According to harmonic transition-state theory on RPBE//rev-vdW-DF2, the dissociation of adsorbed BH2Cl into adsorbed BH2 and Cl on Co(0001) has a log10 of the forward rate constant in s⁻¹ at 200 °C of 10.1, a log10 of the forward rate constant in s⁻¹ at 300 °C of 10.6, a log10 of the forward rate constant in s⁻¹ at 400 °C of 11.0, a base-10 logarithm of the per-site reverse rate constant in s⁻¹ at 300 °C and unit coverages of 8.0 and a log10 of the reactive sticking coefficient at 300 °C of 0.0.
At the harmonic transition-state theory on r2SCAN+rVV10//rev-vdW-DF2 level, the reaction CHNH* → HCN* + H* on Ni-terminated δ-Ni2Si(100) (axes b < a < c) (remark: the same calculation in rev-vdW-DF2 missed its lab check on barriers) shows a log10 of the forward rate constant in s⁻¹ at 200 °C of 0.2, a log10 of the forward rate constant in s⁻¹ at 300 °C of 2.5, a log10 of the forward rate constant in s⁻¹ at 400 °C of 4.2 and a base-10 logarithm of the per-site reverse rate constant in s⁻¹ at 300 °C and unit coverages of 4.0.
According to harmonic transition-state theory on rev-vdW-DF2, the reaction Sc(CH3C(O)CHC(CH2)O)(acac)* → Sc(acac)* + CH3C(O)CHC(CH2)O* on Al/Sc-terminated Al3Sc(111) (acac: acetylacetonate) (remark: this method missed its lab check on barriers) has a log10 of the forward rate constant in s⁻¹ at 200 °C of -8.8, a log10 of the forward rate constant in s⁻¹ at 300 °C of -5.0, a log10 of the forward rate constant in s⁻¹ at 400 °C of -2.3 and a base-10 logarithm of the per-site reverse rate constant in s⁻¹ at 300 °C and unit coverages of 0.9.
At the harmonic transition-state theory on rev-vdW-DF2 level, the reaction W(OH)Cl4* + H* → WCl4* + H2O* on W(110) (remark: this method missed its lab check on barriers; only an estimate, as no saddle converged) shows a base-10 logarithm of the per-site forward rate constant in s⁻¹ at 200 °C and unit coverages of 0.0, a base-10 logarithm of the per-site forward rate constant in s⁻¹ at 300 °C and unit coverages of 2.6, a base-10 logarithm of the per-site forward rate constant in s⁻¹ at 400 °C and unit coverages of 4.4 and a base-10 logarithm of the per-site reverse rate constant in s⁻¹ at 300 °C and unit coverages of 8.8.
According to harmonic transition-state theory on r2SCAN+rVV10//rev-vdW-DF2, the reaction cyclo[C(CH2CH3)(SiI2)CHCHCHCH]* → cyclo[C(CH2CH3)(SiI)CHCHCHCH]* + I* on Si-terminated NiSi2(111) (remark: the same calculation in rev-vdW-DF2 missed its lab check on barriers) has a log10 of the forward rate constant in s⁻¹ at 200 °C of 7.9, a log10 of the forward rate constant in s⁻¹ at 300 °C of 8.8, a log10 of the forward rate constant in s⁻¹ at 400 °C of 9.4 and a base-10 logarithm of the per-site reverse rate constant in s⁻¹ at 300 °C and unit coverages of 3.0.
At the harmonic transition-state theory on rev-vdW-DF2 level, Al(C2H5)F* dissociation into AlF* and C2H5* on the Al/Ni-terminated NiAl(110) surface (remark: this method missed its lab check on barriers; the saddle has no imaginary mode on a rigid slab) shows a log10 of the forward rate constant in s⁻¹ at 200 °C of 3.5, a log10 of the forward rate constant in s⁻¹ at 300 °C of 5.1, a log10 of the forward rate constant in s⁻¹ at 400 °C of 6.2 and a base-10 logarithm of the per-site reverse rate constant in s⁻¹ at 300 °C and unit coverages of 11.1.
According to harmonic transition-state theory on RPBE//rev-vdW-DF2, the surface reaction Al(CH3)2(ads) + MoO2Cl2(ads) → Al(CH3)2Cl(ads) + MoO2Cl(ads) on Mo(110) (remark: only an estimate, as no saddle converged) has a base-10 logarithm of the per-site forward rate constant in s⁻¹ at 200 °C and unit coverages of 7.6, a base-10 logarithm of the per-site forward rate constant in s⁻¹ at 300 °C and unit coverages of 8.4, a base-10 logarithm of the per-site forward rate constant in s⁻¹ at 400 °C and unit coverages of 9.0 and a base-10 logarithm of the per-site reverse rate constant in s⁻¹ at 300 °C and unit coverages of 9.5.
At the harmonic transition-state theory on rev-vdW-DF2 level, Co(CH2CHCH2)(CO)3* dissociation into Co(CH2CHCH2)(CO)2* and CO* on the Co/Si-terminated CoSi(100) surface (remark: this method missed its lab check on barriers) shows a log10 of the forward rate constant in s⁻¹ at 200 °C of 9.9, a log10 of the forward rate constant in s⁻¹ at 300 °C of 10.6, a log10 of the forward rate constant in s⁻¹ at 400 °C of 11.1, a base-10 logarithm of the per-site reverse rate constant in s⁻¹ at 300 °C and unit coverages of -7.7 and a log10 of the reactive sticking coefficient at 300 °C of 0.0.